* Sn4CdTe5 (#87): DFT-LDA mean density of states in a window of roughly ±0.2 eV centred on E_F 0.136 states/eV per atom
* BiTaO4 (#36): GGA-PBEsol (remark: without LO-TO splitting) highest optical phonon frequency at Γ 892 cm^-1